At the HSE06 on r2SCAN geometries level, a Ga atom (bonded to 4 O at 1.81 to 1.88 Å) (the higher in coupling of 2 such) in amorphous Ga-Zn oxide (Ga:Zn = 2:1) (defect-free, quenched sample 5) (remark: such values missed their lab check; a learned potential made the glass; the sign means little, as η is near 1) shows a ⁷¹Ga QCC (C_Q) of 14.9 MHz.
At the r2SCAN level, a Ga atom (bonded to 4 O; 3.84 Å from the defect) at an O vacancy holding one H (charge -1; as H on metal; the missing O was bonded to 3 Ga; nearest metals Ga at 1.8 Å, Ga at 1.8 Å, Ga at 2.0 Å, Ga at 3.3 Å and Ga at 3.6 Å) in amorphous ternary oxide containing indium and gallium in a mole ratio of 1 to 5 (remark: such values missed their lab check; a learned potential made the glass; metals trap two of the electrons, and in HSE06 such forms are almost never as stable as charge +1) shows a ⁷¹Ga QCC (C_Q) of -19.1 MHz and a ηQ of 0.82.
According to r2SCAN, a Ga atom (bonded to 4 O; 1.83 Å from the defect) at an O vacancy (charge +2; the missing O was bonded to 3 Ga; nearest metals Ga at 1.8 Å, Ga at 1.8 Å, Ga at 2.3 Å, Zn at 3.3 Å and Zn at 3.4 Å) in amorphous ternary oxide containing gallium and zinc in a mole ratio of 1 to 1 (remark: such values missed their lab check; a learned potential made the glass; includes a lasting rearrangement of the glass) has a ⁷¹Ga QCC (C_Q) of 21.1 MHz and a ηQ of 0.69.
At the HSE06 on r2SCAN geometries level, a Ga atom (bonded to 4 O; 3.11 Å from the defect) at interstitial H (charge +1; as a hydroxyl; nearest metals Ga at 2.3 Å, Zn at 2.4 Å, Zn at 2.4 Å, Ga at 2.7 Å and Ga at 3.0 Å) in amorphous InGaZnO_x (In/Ga/Zn molar ratio 1/4/1) (remark: such values missed their lab check; a learned potential made the glass) shows a ⁷¹Ga QCC (C_Q) of -13.0 MHz.
At the HSE06 on r2SCAN geometries level, a Ga atom (bonded to 6 O at 1.92 to 2.01 Å) in amorphous ternary oxide containing gallium and zinc in a mole ratio of 5 to 1 (sample 4, generated by quenching, no defect introduced) (remark: such values missed their lab check; a learned potential made the glass) shows a ⁷¹Ga QCC (C_Q) of 2.8 MHz.
According to r2SCAN, a Ga atom (bonded to 5 O at 1.87 to 2.09 Å) in amorphous ternary oxide containing indium and gallium in a mole ratio of 1 to 2 (sample 4, generated by quenching, no defect introduced) (remark: such values missed their lab check; a learned potential made the glass) has a ⁷¹Ga QCC (C_Q) of 9.8 MHz and a ηQ of 0.76.
At the HSE06 on r2SCAN geometries level, a Ga atom (bonded to 5 O at 1.85 to 2.02 Å) in amorphous InGaZnO_x (In/Ga/Zn molar ratio 2/3/1) (sample 8, generated by quenching, no defect introduced) (remark: such values missed their lab check; a learned potential made the glass) shows a ⁷¹Ga QCC (C_Q) of -14.1 MHz.
At the r2SCAN level, a Ga atom (bonded to 4 O at 1.82 to 1.92 Å) in amorphous In-Ga oxide (In:Ga = 2:1) (defect-free, quenched sample 7) (remark: such values missed their lab check; a learned potential made the glass) shows a ⁷¹Ga QCC (C_Q) of 22.5 MHz and a ηQ of 0.59.